SevenNet-0 (machine-learned potential) predicts that TaNbCr4 (space group F-43m) has a volume of 14.0 Å³ per atom.